DFT (LDA) run on HfGe2BiO8 [I-4m2], (100) surface, 3.4 Å film finished: work function = 7.27 eV
DFT (LDA) run on MoTa3, (001) thin film, thickness ≈ 11 Å, indexed as {332} in the underlying cubic cell, W substituted for the outermost Ta finished: work function = 4.52 eV
DFT-PBEsol run on SnAg2Ca [Pmmn, #59], (001) slab, 10.6 Å thick film finished: work function = 3.37 eV
DFT-PBEsol run on PtRu6 [R-3m, #166], (11-20) slab, 4.0 Å thick film finished: work function = 4.66 eV